Calculated properties

Crystal	Case	Functional	Remark	Result
surface reaction CoH(PF3)4(ads) → Co(PF3)4(ads) + H(ads) on CoSi(100) (Co/Si termination, Co precoverage 20.5 nm⁻²)	slab area 1.56 × 10⁻¹⁴ cm² per cell	harmonic transition-state theory on RPBE//rev-vdW-DF2	may be too fast, as any rise to the separated fragments isn't counted	log10 of the reaction probability per gas-surface collision at 300 °C -15.4
the reaction CH3OH* → CH3O* + H* on Mo(321) precovered with 6.3 Br per nm²	1.11 nm² cell	harmonic transition-state theory on r2SCAN+rVV10//rev-vdW-DF2	the same calculation in rev-vdW-DF2 missed its lab check on clean surfaces' barriers; any barrier to entering the layer is left out	log10(reaction probability per collision from the gas) at 300 °C, site blocking by the layer ignored 0.0
Ru(dmbd)(CO)3* → Ru(CH3C(CH)C(CH2)CH3)(CO)3* + H* step on a ruthenium(0001) surface precovered with 3.8 CO per nm²	1.59 nm² cell, dmbd: 2,3-dimethylbutadiene	harmonic transition-state theory on rev-vdW-DF2	this method missed its lab check on clean surfaces' barriers; may be too fast, as any rise to the separated fragments isn't counted	log10(reaction probability per collision from the gas) at 300 °C, site blocking by the layer ignored 0.0
decomposition of MoO2Br2* to MoO2Br* + Br* over silicon-terminated Mo3Si(110) with preadsorbed oxygen (11.8 atoms/nm²)	slab area 1.35 × 10⁻¹⁴ cm² per cell	harmonic transition-state theory on rev-vdW-DF2	this method missed its lab check on clean surfaces' barriers; the layer has a lower arrangement that the search missed; the saddle has no imaginary mode on a rigid slab; the surface itself rearranges; the layer rearranges into a higher form than its reference, and a lower one may exist; any barrier to entering the layer is left out	log10(reaction probability per collision from the gas) at 300 °C, site blocking by the layer ignored 0.0
reaction Ni(CH2CHCH2)(Cp)* → Ni(cyclo[CCHCHCHCH])(CH2CHCH2)* + H* on Ni-terminated δ-Ni2Si(100) (axes b < a < c) precovered with 5.7 CH3 per nm²	slab area 1.05 × 10⁻¹⁴ cm² per cell	harmonic transition-state theory on RPBE//rev-vdW-DF2	the layer rearranges into a higher form than its reference, and a lower one may exist; the barrier may be too low, as DFT didn't follow the whole path; any barrier to entering the layer is left out; may be too fast, as any rise to the separated fragments isn't counted	log10(reaction probability per collision from the gas) at 300 °C, site blocking by the layer ignored -17.8
Rh(CH2CHCH2)3* → Rh(CH2CHCH2)2(CH2CHCH)* + H* on Rh(111) precovered with 7.6 CO/nm²	slab area 1.57 × 10⁻¹⁴ cm² per cell	harmonic transition-state theory on RPBE//rev-vdW-DF2	any barrier to entering the layer is left out; may be too fast, as any rise to the separated fragments isn't counted	log10(reaction probability per collision from the gas) at 300 °C, site blocking by the layer ignored -12.6
H2O2* → 2 OH* on Cl-precovered Ir(111) (7.8 Cl/nm²)	slab area 1.03 × 10⁻¹⁴ cm² per cell	harmonic transition-state theory on RPBE//rev-vdW-DF2	the saddle has no imaginary mode on a rigid slab; the layer rearranges into a higher form than its reference, and a lower one may exist; the search may have missed a lower arrangement of the layer; any barrier to entering the layer is left out; the saddle is mainly another motion than the bond's breaking	log10(reaction probability per collision from the gas) at 300 °C, site blocking by the layer ignored -9.1
SiH3N(CH3)2(ads) → N(CH3)2(ads) + SiH3(ads) on Si-terminated WSi2(112) (tetragonal phase) precovered with 18.5×10¹⁴ W atoms/cm²	slab area 1.24 × 10⁻¹⁴ cm² per cell	harmonic transition-state theory on r2SCAN+rVV10//rev-vdW-DF2	the same calculation in rev-vdW-DF2 missed its lab check on clean surfaces' barriers; the barrier may be too high, as the path starts above the reactants' lowest state; the layer is metastable; may be too fast, as any rise to the separated fragments isn't counted; further bonds break past the saddle	log10 of the reaction probability per gas-surface collision at 300 °C 0.0
elementary step SiH3N(CH3)2* → N(CH3)2* + SiH3* on the Si-terminated C54-TiSi2(111) slab bearing 4.4 CH3CH(CH3)O species per nm²	slab area 1.36 × 10⁻¹⁴ cm² per cell	harmonic transition-state theory on rev-vdW-DF2	this method missed its lab check on clean surfaces' barriers; the layer has a lower arrangement that the search missed; the surface itself rearranges; counts from the reactant's rearranged layer; the top may be too high, as its layer is in a higher form than the reactant's; the search may have missed a lower arrangement of the layer; may be too fast, as any rise to the separated fragments isn't counted	log10(reaction probability per collision from the gas) at 300 °C, site blocking by the layer ignored -30.5
reaction Mo(C6H6)2* → Mo(cyclo[CCHCHCHCHCH])(C6H6)* + H* on Si-terminated tetragonal MoSi2(112) precovered with 4.8 H per nm²	slab area 1.65 × 10⁻¹⁴ cm² per cell	harmonic transition-state theory on rev-vdW-DF2	this method missed its lab check on clean surfaces' barriers; the surface itself rearranges; any barrier to entering the layer is left out; may be too fast, as any rise to the separated fragments isn't counted	log10(reaction probability per collision from the gas) at 300 °C, site blocking by the layer ignored -4.8
reaction Sc(acac)3* → Sc(acac)2* + acac* on Al/Sc-terminated Al3Sc(111) precovered with 15.3 Al per nm²	2.03 nm² cell, acac: acetylacetonate	harmonic transition-state theory on r2SCAN+rVV10//rev-vdW-DF2	the same calculation in rev-vdW-DF2 missed its lab check on clean surfaces' barriers; the barrier may be far too high, as the path may not begin at the reactant's lowest pose; the surface itself rearranges; DFT didn't follow the whole path; may be too fast, as any rise to the separated fragments isn't counted	log10 of the reaction probability per gas-surface collision at 300 °C 0.0
the reaction Si2H6* → SiH3SiH2* + H* on Si-terminated MnP-type RhSi(011) (axes b < a < c) precovered with 4.4 CH2CHCH2 per nm²	1.58 nm² cell	harmonic transition-state theory on r2SCAN+rVV10//rev-vdW-DF2	the same calculation in rev-vdW-DF2 missed its lab check on clean surfaces' barriers; the barrier may be too high, as the path starts above the reactants' lowest state; the layer rearranges into a higher form than its reference, and a lower one may exist; the saddle is mainly another motion than the bond's breaking	log10(reaction probability per collision from the gas) at 300 °C, site blocking by the layer ignored -10.9